Calculated properties

TPSS run on rhombohedral Cr2Ta5 [R-3m] finished: density of states within about 0.2 eV of the Fermi level = 1.063 states/eV per atom
OFR2 run on HfZr2Rh3 [Immm], -0.5% biaxial strain in the (001) plane finished: density of states within about 0.2 eV of the Fermi level = 0.432 states/eV per atom, energy relative to the unstrained cell = 0.869 meV/atom, mean in-plane stress, positive in tension = -1.490 GPa
LAK run on hexagonal GeHf3Nb3Si2 [P-62m], at the lattice parameters of Zr3Hf3GeSi2 finished: density of states within about 0.2 eV of the Fermi level = 0.432 states/eV per atom
r2SCAN run on cubic Pt3Ta [Pm-3m], -2% isotropic strain within the (110) plane finished: density of states within about 0.2 eV of the Fermi level = 1.029 states/eV per atom, mean Fermi velocity = 2.762 10⁵ m/s, energy relative to the unstrained cell = 9.289 meV/atom, mean in-plane stress, positive in tension = -3.870 GPa
r2SCAN run on orthorhombic InPd2Pt6 [Imm2], +2.25% isotropic strain within the (100) plane finished: density of states within about 0.2 eV of the Fermi level = 0.939 states/eV per atom, energy relative to the unstrained cell = 7.588 meV/atom, mean in-plane stress, positive in tension = 3.266 GPa
GFN1-xTB (tight binding) run on trigonal CGeSi [P-3m1], -2.4% isotropic strain within the (0001) plane finished: density of states within about 0.2 eV of the Fermi level = 0.230 states/eV per atom, energy relative to the unstrained cell = 22.48 meV/atom, mean in-plane stress, positive in tension = -7.631 GPa
LDA run on orthorhombic GeSiTi [Fdd2], under uniaxial strain of +1% in the [100] direction finished: density of states within about 0.2 eV of the Fermi level = 0.349 states/eV per atom, uniaxial stress, positive in tension = 2.485 GPa
PBEsol run on IrNiCu3Al5 [Cm] finished: density of states within about 0.2 eV of the Fermi level = 0.313 states/eV per atom
r2SCAN run on Zr4IrPdP2 [Pm] finished: density of states within about 0.2 eV of the Fermi level = 0.564 states/eV per atom
BEEF-vdW run on HfTi4N5 [I4/mmm], +2.25% uniaxial strain along [110] finished: density of states within about 0.2 eV of the Fermi level = 0.447 states/eV per atom
r2SCAN run on TaMo2CN2 [P3m1] finished: density of states within about 0.2 eV of the Fermi level = 0.332 states/eV per atom
HSE06 run on rhombohedral Mn2MoN [R3m], +2% isotropic strain within the (11-20) plane finished: density of states within about 0.2 eV of the Fermi level = 0.406 states/eV per atom, spin polarisation near the Fermi level = 0.07 %, largest spin moment on one atom = 3.046 μB
r2SCAN run on CuAl2-type NiTa2 [I4/mcm] finished: density of states within about 0.2 eV of the Fermi level = 0.882 states/eV per atom
v2-sregTM run on monoclinic HfSe6Ti2 [C2/m], -1.6% isotropic strain within the (001) plane finished: density of states within about 0.2 eV of the Fermi level = 0.103 states/eV per atom
LDA run on L21 MgNi2Sb finished: density of states within about 0.2 eV of the Fermi level = 0.421 states/eV per atom, mean Fermi velocity = 6.276 10⁵ m/s
PBEsol+SOC run on orthorhombic Al2CoPd6 [Fmmm] finished: density of states within about 0.2 eV of the Fermi level = 0.872 states/eV per atom, largest spin moment on one atom = 1.800 μB, largest orbital moment on one atom, in size = 0.189 μB
PBEsol run on TiOCl, sheet finished: density of states within about 0.2 eV of the Fermi level = 0.491 states/eV per atom
r2SCAN run on GdCdGa [P63/mmc] finished: density of states within about 0.2 eV of the Fermi level = 0.397 states/eV per atom, spin polarisation near the Fermi level = -8.64 %, largest spin moment on one atom = 6.949 μB
r2SCAN run on tetragonal BaCeFe2O6 [P4/mmm] finished: density of states within about 0.2 eV of the Fermi level = 0.513 states/eV per atom, spin polarisation near the Fermi level = 30.98 %
PBEsol run on rhombohedral Ge3Hg4Si [R3m] finished: density of states within about 0.2 eV of the Fermi level = 0.429 states/eV per atom
LDA run on tetragonal Nb6Ta [I4/mmm] finished: density of states within about 0.2 eV of the Fermi level = 1.557 states/eV per atom
HSE06 run on hexagonal AlAu2Zr [P6_3/mmc] finished: density of states within about 0.2 eV of the Fermi level = 0.352 states/eV per atom
r2SCAN run on tetragonal BaFeLaMg2 [P4/mmm], +1% isotropic strain within the (001) plane finished: density of states within about 0.2 eV of the Fermi level = 0.848 states/eV per atom, energy relative to the unstrained cell = 0.999 meV/atom, mean in-plane stress, positive in tension = 0.611 GPa
PBEsol run on rock-salt niobium(IV) carbide finished: density of states within about 0.2 eV of the Fermi level = 0.357 states/eV per atom, mean Fermi velocity = 8.203 10⁵ m/s
r2SCAN run on AuPd2CuSn2 [P3m1], +1% uniaxial strain along [1-100], other dimensions held finished: density of states within about 0.2 eV of the Fermi level = 0.305 states/eV per atom, energy relative to the unstrained cell = 0.921 meV/atom, uniaxial stress, positive in tension = 1.663 GPa
WC run on tetragonal O6RuSr2Zn [I4/m] finished: density of states within about 0.2 eV of the Fermi level = 0.423 states/eV per atom, spin polarisation near the Fermi level = 95.33 %, largest spin moment on one atom = 0.948 μB
LDA run on CrRh3 [Pm-3m] finished: density of states within about 0.2 eV of the Fermi level = 0.980 states/eV per atom, mean Fermi velocity = 4.746 10⁵ m/s, spin polarisation near the Fermi level = 37.86 %, largest spin moment on one atom = 1.808 μB
HSE06 run on tetragonal La2O2P2PdZn [P-4m2] finished: density of states within about 0.2 eV of the Fermi level = 0.324 states/eV per atom
PBEsol run on orthorhombic PtRh3V2 [Cmmm], shear strain of +3% between the [010] and [001] directions finished: density of states within about 0.2 eV of the Fermi level = 0.973 states/eV per atom, energy relative to the unstrained cell = 5.577 meV/atom, shear stress = 4.451 GPa
PBEsol run on NiPt3 [Pm-3m], on the lattice of NiCd3 finished: density of states within about 0.2 eV of the Fermi level = 2.019 states/eV per atom, spin polarisation near the Fermi level = -47.06 %, shear modulus (Hill average) = 30.69 GPa, Young's modulus (Hill average) = 79.98 GPa, elastic constant C11 = 109.5 GPa, elastic constant C12 = 46.64 GPa
PBEsol run on orthorhombic Al5IrPdSr [Imm2] finished: density of states within about 0.2 eV of the Fermi level = 0.414 states/eV per atom, shear modulus (Hill average) = 41.53 GPa, Young's modulus (Hill average) = 106.7 GPa, Poisson's ratio (Hill average) = 0.285, longitudinal speed of sound in a polycrystal = 4.876 km/s, transverse speed of sound in a polycrystal = 2.674 km/s
r2SCAN run on tetragonal CrIr6Ta [P4/mmm] finished: density of states within about 0.2 eV of the Fermi level = 0.617 states/eV per atom, spin polarisation near the Fermi level = 36.27 %, largest spin moment on one atom = 2.538 μB